DFT results

hexagonal Ag₆Ca₆SbAsP₄ (P6̄, #174)
functional: PET-MAD-S 1.6 (machine-learned potential)
polycrystalline transverse sound velocity: 2.702 km s⁻¹
elastic-constant Debye temperature T_D: 323.6 K

rhombohedral RuAl₃La₂ (R3̄m, #166)
functional: PET-OMat-S (machine-learned potential)
polycrystalline transverse sound velocity: 2.381 km s⁻¹
elastic-constant Debye temperature T_D: 287.2 K

Fe14CoPd (Pm-3m)
functional: PET-OMat-S (machine-learned potential)
polycrystalline transverse sound velocity: 3.057 km s⁻¹
elastic-constant Debye temperature T_D: 444.6 K

Si5Ge3 (P-43m)
functional: r2SCAN meta-GGA
polycrystalline transverse sound velocity: 4.264 km s⁻¹
elastic-constant Debye temperature T_D: 507.2 K

monoclinic Al₃GaZnMg₅O₁₂ (Cm, #8)
functional: MACE-MPA-0 (machine-learned potential)
polycrystalline transverse sound velocity: 3.610 km s⁻¹
elastic-constant Debye temperature T_D: 543.4 K

monoclinic NaSbTeSe (P2/m, #10)
functional: MACE-MPA-0+D3(BJ) (machine-learned potential)
polycrystalline transverse sound velocity: 1.917 km s⁻¹
elastic-constant Debye temperature T_D: 209.8 K

monoclinic Co₄W₄B₂AsP (Pm, #6)
functional: MACE-MPA-0 (machine-learned potential)
polycrystalline transverse sound velocity: 3.041 km s⁻¹
elastic-constant Debye temperature T_D: 451.2 K

tetragonal PdNaKH₄ (I4̄m2, #119)
functional: PET-MAD-S 1.6 (machine-learned potential)
polycrystalline transverse sound velocity: 1.928 km s⁻¹
elastic-constant Debye temperature T_D: 253.3 K

monoclinic PtIr₂Pd₃Ge₃ (Pm, #6)
functional: PET-OMat-S (machine-learned potential)
polycrystalline transverse sound velocity: 1.769 km s⁻¹
elastic-constant Debye temperature T_D: 238.9 K

Cd3Hg3SeS2Te3 (Cm)
functional: PET-OMat-S (machine-learned potential)
polycrystalline transverse sound velocity: 1.395 km s⁻¹
elastic-constant Debye temperature T_D: 146.8 K

tetragonal ordered Ta₀.₅Nb₀.₅Se₄ (P422, #89)
functional: PET-MAD-S 1.6 (machine-learned potential)
polycrystalline transverse sound velocity: 2.337 km s⁻¹
elastic-constant Debye temperature T_D: 269.5 K

monoclinic HfIn₂SiO₇ (Cm, #8)
functional: SevenNet-l3i5+D3(BJ) (machine-learned potential)
polycrystalline transverse sound velocity: 2.561 km s⁻¹
elastic-constant Debye temperature T_D: 357.8 K

orthorhombic Sn₆VNb₅Y (Cmm2, #35)
functional: PET-OMAD-S (machine-learned potential)
polycrystalline transverse sound velocity: 2.963 km s⁻¹
elastic-constant Debye temperature T_D: 358.6 K

monoclinic ordered PdTe₀.₅Se₁.₅ (P2₁, #4)
functional: MACE-MPA-0 (machine-learned potential)
polycrystalline transverse sound velocity: 1.726 km s⁻¹
elastic-constant Debye temperature T_D: 207.2 K

rhombohedral GaInY₂O₆ (R3, #146)
functional: MACE-MPA-0+D3(BJ) (machine-learned potential)
polycrystalline transverse sound velocity: 3.196 km s⁻¹
elastic-constant Debye temperature T_D: 453.5 K

orthorhombic Pt₃SiGe (Cmcm, #63)
functional: MACE-MPA-0 (machine-learned potential)
polycrystalline transverse sound velocity: 1.969 km s⁻¹
elastic-constant Debye temperature T_D: 262.4 K